{"formula": "unsupported ultrathin film of alpha-phase Ga₂O₃ (corundum, R3̄c) consisting of 6 cation layers parallel to (011̄2)", "case": "indexed with a = 5.0 Å, b = 5.0 Å, c = 13.4 Å, no adsorbates", "xc": "r2SCAN+rVV10", "remark": "not checked against measurements", "⟨M–O⟩ bond length of 3-coordinated surface O atoms [Å]": 1.94, "average q_Bader of surface O bound to 3 cations [e]": -1.26, "⟨M–O⟩ bond length of 4-coordinated surface O atoms [Å]": 2.02, "average q_Bader of surface O bound to 4 cations [e]": -1.29}
{"formula": "VN(110)/wz-AlN(0001)/VN(110) stack in short circuit", "case": "MFM stack with abrupt interfaces, single-domain FE of 8 cation layers, rock-salt-phase VN strained to the FE lattice", "xc": "RPBE on r2SCAN+rVV10 geometries", "remark": "the same calculation in HSE06 missed its lab check; the electrode is strained by up to 7.3%; an electrode reconstructed", "conduction-band offset from the electrode Fermi level (P away from the interface) [eV]": 2.63, "electron Schottky barrier height with polarization pointing toward the interface [eV]": 2.17, "hole injection barrier at the electrode from which the polarization points away [eV]": 1.69, "hole injection barrier at the electrode to which the polarization points [eV]": 2.16}
{"formula": "the gas-phase dissociative electron attachment e⁻ + PO(OH)2 → PO(OH)⁻ + OH", "xc": "ωB97M-V//ωB97X-D3(BJ)", "remark": "not checked against measurements", "thermochemical onset at 0 K [eV]": 2.01}
{"formula": "α-cristobalite SiO2(101) with 4.9 single silanols per nm²", "case": "etch step (*O)3SiCl + HF(g) → (*O)3SiF + HCl(g) (HF replacing Cl), 1.63 nm² cell", "xc": "r2SCAN+rVV10", "top of the slab's occupied states relative to vacuum at the end of the step, with any evolved gas removed [eV]": -8.21, "lowest unoccupied eigenvalue of the reacted slab, referenced to the vacuum level, with no gas-phase products present [eV]": -1.52, "change in outward dipole moment per cell after the reaction step and removal of any gaseous product, relative to the surface before the step [e Å]": 0.07}
{"formula": "a shorted capacitor of polar (Pca21) Hf0.5Zr0.5O2 (001) between Mo(110) electrodes", "case": "8 cation planes thick, ordered alloy, bcc Mo strained to fit the film, abrupt single-domain model, polarization counted from cubic fluorite, with 1/6 O removed for each outermost cation at its top interface, polarized away from the top interface, at the interface that the polarization points away from", "xc": "r2SCAN+rVV10", "remark": "not checked against measurements", "areal density of Zr(film)–Mo(electrode) contacts [per nm²]": 12.6, "shortest distance from a film zirconium atom to an electrode molybdenum atom [Å]": 2.98, "interatomic distance averaged over Zr(film)···Mo(electrode) contacts [Å]": 3.35}
{"formula": "gaseous W2(O2CCF3)4", "case": "from the crystal with space group P-1, 1 formula unit per primitive cell, hypothetical packing copied from the Mo analogue", "xc": "rev-vdW-DF2", "dipole moment [D]": 0.00, "d_avg(W–O) [Å]": 2.068, "mean bridged W-W distance [Å]": 2.200}
{"formula": "wurtzite AlN doped with 25% Sc on the cation sites", "case": "film orientation (0001), +2% biaxial strain, Al₃₆Sc₁₂N₄₈ simulation cell, one quasi-random structure", "xc": "DFT (PBEsol)", "remark": "not checked against measurements", "static dielectric constant perpendicular to c at fixed strain": 9.89, "static relative permittivity ε_r along c at constant strain": 14.54}
{"formula": "organosilicate glass (SiCOH) with 25% of its bridges as Si-CH₂-Si (Si₃₂C₁₆O₄₈H₃₂ model)", "case": "one CO molecule, at one cell's bottleneck, in a ring of 12 Si, 3 C and 9 O atoms, centred 1.73 Å from the nearest atom of the undisturbed glass, closest contact C to H 2.29 Å, at the transition state", "xc": "r2SCAN+rVV10", "remark": "the glass is a bond-switching model", "harmonic wavenumber ν̃ of the highest-frequency guest mode in a rigid glass matrix [cm-1]": 2170, "2nd highest harmonic frequency of the guest (host atoms fixed) [cm-1]": 200, "harmonic vibrational frequency of the guest's 3rd highest mode with the glass atoms frozen [cm-1]": 180, "4th highest harmonic frequency of the guest (host atoms fixed) [cm-1]": 90, "5th highest harmonic frequency of the guest (host atoms fixed) [cm-1]": 80}
{"formula": "FeB-type HfSi", "sg": "Pnma", "xc": "TASK", "remark": "not checked against measurements", "product of bulk resistivity and electron mean free path for current along a, with constant mean free path [×10⁻¹⁶ Ω m²]": 33.1, "ρλ along the b axis at constant λ [×10⁻¹⁶ Ω m²]": 29.6, "ρλ along the c axis at constant λ [×10⁻¹⁶ Ω m²]": 35.4, "ρλ averaged over directions at constant λ [×10⁻¹⁶ Ω m²]": 32.5}
{"formula": "clean Si(001)-(2×1) surface", "case": "band of the symmetric Ge-H stretch of GeH3 bonded to Ge (one mode per cell) at the reacting site after the step GeH4(g) → GeH3* + H* (at neighbouring atoms of two dimers in one row (bare Ge and bare Ge)), lateral cell size 2.4 nm²", "xc": "r2SCAN+rVV10", "remark": "the product may have lower forms", "average length of the stretching bonds [Å]": 1.528, "bond-projected interatomic force constant in Cartesian coordinates [eV/Å²]": 15.9}
{"formula": "bilayer MoSe₂ (0° twist, sliding from AbA BcB to AbA CaC)", "case": "in-plane lattice strained +4% along both axes, site letters run upward, cations lowercase and anions uppercase", "xc": "optB86b-vdW", "remark": "the same calculation in r2SCAN+rVV10 missed its lab check; sensitive to the choice of valence shells", "domain wall (DW) width (shear type, Frenkel-Kontorova estimate) [nm]": 3.19}
{"formula": "(Al, H) co-doped rutile TiO₂ (1 Ti-site Al and 1 interstitial H in 8 f.u.)", "case": "(101) film commensurately strained to a IrO₂ substrate, minimum-energy configuration among those examined, P1, ideal rutile crystal axes, single domain, 0 K, all strains held constant", "xc": "DFT (LDA)", "remark": "the same calculation in r2SCAN+rVV10 missed its lab check; for one orientation of the dopants; undoped rutile TiO2 comes out much too soft", "orientationally averaged static dielectric constant": 108, "out-of-plane static κ": 121, "a-axis static dielectric constant": 125, "static ε_r along b": 79.8, "zero-frequency relative permittivity for E ∥ c": 118}
{"formula": "interstitial hydrogen in amorphous gallium zinc oxide (Ga:Zn = 1:5)", "case": "averaged over 12 sites surrounded by 2 Zn", "xc": "hybrid DFT (HSE06)", "remark": "a learned potential made the glass; probably too shallow; leaves out levels buried in the valence band", "occupied H single-particle level referenced to the conduction band edge, charge -1 [eV]": -2.06}
{"formula": "interstitial H in amorphous InGaZnO4 of low density (5.53 g/cm³)", "case": "168-atom sample no. 6, Fermi level at the conduction band minimum, against ½H2", "xc": "DFT (r2SCAN)", "remark": "a learned potential made the glass; not checked against measurements", "ΔE_f of the most stable configuration among the sites, q = +1 [eV]": -1.06, "lowest formation energy over sites at charge -1, considering only hydride configurations at -1 [eV]": 0.68}
{"formula": "hydroxylated m-HfO₂(1̄11) with terminal and bridging OH coverages of 2.3 and 2.3 nm⁻²", "case": "O atom (in CHO2; bonded to C, and to Hf of the surface; one of 2 alike) of reacted HCOOH (split into CHO2 (on Hf) and H (on O)), surface concentration Γ = 0.76 nm⁻²", "xc": "PBEsol ΔSCF on r2SCAN+rVV10 geometries", "remark": "not checked against measurements; other products may be lower", "O 1s core-level shift with respect to C-bound O in gaseous HCOOH [eV]": -1.46}
{"formula": "reaction Ru(acac)2(CO)2(g) + 5 H2(g) → Ru(s) + 6 CO(g) + 6 CH4(g)", "case": "acac: acetylacetonate", "xc": "r2SCAN+rVV10//rev-vdW-DF2", "remark": "this method missed its lab check, putting depositions too far uphill", "reaction energy (electronic) [eV]": 2.22, "reaction free energy at 200 °C with each gas at 1 bar [eV]": -2.43, "reaction free energy at 300 °C with each gas at 1 bar [eV]": -3.41, "reaction free energy at 400 °C with each gas at 1 bar [eV]": -4.37}